Computed values

compound; space group; system; functional; remark; result
electron-impact fragmentation of C2F5Br gas into the cation CF3CFBr⁺ and the atomic anion F⁻; -; parent molecule: bromopentafluoroethane; B2GP-PLYP-D3(BJ)//ωB97X-D3(BJ); not checked against measurements; 0 K thermochemical limit for the reaction 10.29 eV
GaSb; F-43m; intrinsic stacking fault on (111), with 10×10²⁰ free holes per cm³; DFT-r2SCAN; not checked against measurements; planar fault energy 45.7 mJ/m²
bare Mo(110); -; "surface Mo atom (bonded to 10 Mo, and to Cl of the adsorbate; level with the adsorbate-free surface's top heavy atom; one of 7 alike) beside reacted Si(nPr)Cl3 (split into C3H7Si (on Mo) and 3 × Cl (on Mo)), coverage 0.89 per nm²"; RPBE ΔSCF on r2SCAN+rVV10 geometries; "its lab check passed, but had no case like this; other products may be lower"; "Mo 3d5/2 BE (vs. EF, one-point calibration to experiment) 227.71 eV; Mo 3d5/2 chemical shift referenced to the substrate's own Mo 3d5/2 line -0.18 eV"
InAs (F-43m) with Sn on 3.7% of the In sites (6.6×10²⁰ cm⁻³); -; periodic array of neutral dopants, at the undoped r2SCAN+rVV10 lattice, no spin-orbit coupling; LAK on r2SCAN geometries; "the same calculation in HSE06 missed its lab check; the sampled k-points may miss some valleys"; "shift of the absorption edge to higher energy in the dopant-free host with the same number of extra electrons in jellium 1.323 eV; optical effective mass for the same electron doping modelled by a uniform neutralising background instead of dopants 0.253 m_0; bare free-carrier plasmon energy of the impurity-free host with the same number of added electrons in jellium 1.90 eV"
reaction TaCp(CO)* → Ta(Cp)* + CO* on N-terminated ε-TaN(10-11); -; -; rev-vdW-DF2; this method puts whole depositions too far uphill; ΔEr (each adsorbed species calculated separately) 1.08 eV
4H-SiC; P63mc; B on C's site next to O on C's site, 4H polytype, charge +1, Cs symmetry, local vibrational mode: the only one, mainly a stretch of Si-B; DFT-r2SCAN; may lie within the host's longitudinal optical band; "harmonic frequency ω 983 cm^-1; harmonic local-mode frequency with boron-10 substituted for the defect's boron-11 atom 1016 cm^-1; harmonic frequency with one ²⁸Si atom 1.85 Å from the defect's B replaced by ³⁰Si 978 cm^-1"
interface between SiO2 and Si(110); -; Si dangling bond (backed by three Si, a centre of the Pb family) with added H near the interface, 0.9 Å into the Si from interface 2; DFT-r2SCAN; "one site in one model; a lower structure may be missing; the same calculation in HSE06 missed its lab check"; "binding energy (positive = bound) relative to interstitial H located 7.7 Å into the Si, with the Fermi level at the Si valence band maximum 2.05 eV; hydrogen binding energy relative to its interstitial position 7.7 Å into the silicon (Fermi energy at the centre of the Si band gap, positive if favourable) 2.43 eV; E_bind w.r.t. interstitial H lying 7.7 Å into the Si (εF = E_CBM of Si, positive if exothermic) 2.43 eV"
germanium; -; divacancy (V_Ge–V_Ge), at the measured lattice, charge -3, spin 1/2, about C1 symmetry, nucleus: Ge with 3 Ge at 2.49 to 2.53 Å, 4.29 Å from the atom with the most spin; PBEsol on HSE06 geometries; "probably depends on the cell's size; sensitive to the k-mesh"; site spin magnetisation (Voronoi-cell integration) 0.011 electrons
InGaZnO4 (amorphous); -; "Ga atom (bonded to 5 O; 3.79 Å from the defect) at interstitial H (charge -1; as H on metal; nearest metals Zn at 1.6 Å, In at 2.0 Å, Zn at 2.5 Å, Zn at 2.5 Å and Ga at 3.0 Å)"; DFT-r2SCAN; "such values missed their lab check; a learned potential made the glass; usually not the lowest form at this charge"; "⁷¹Ga C_Q -28.2 MHz; electric-field-gradient (EFG) asymmetry η 0.24"
Ge on Sn's site beside a vacancy of S in free-standing monolayer 1T-SnS2; -; -; DFT-HSE06; such sites, shapes and spins missed their lab check; "total spin moment, charge state -2 0.0 μB; dNN(Ge–S), q = -2 2.21 angstrom; atomic charge of Ge by Bader partitioning, total charge -2 1.47 e"
amorphous SiO2 with F (rearranged, 2.8 HF adsorbed per nm²); -; 1.45 nm² cell; r2SCAN+rVV10; "a rebuilt layer, which a real surface needn't reach; one patch of a glass that a learned potential made"; total number of ruptured back bonds in the cell 4
hydroxyl-terminated alpha-Al2O3 (0001) (15.3 bridging OH per nm²) at a HF coverage of 4.4 per nm²; -; 1.37 nm² cell; r2SCAN+rVV10; a rebuilt layer, which a real surface needn't reach; "⟨q_Bader⟩ before modification, lifted surface O bonded to 1 added H -1.47 e; average Bader charge after modification on lifted surface O bonded to 1 added H -1.23 e"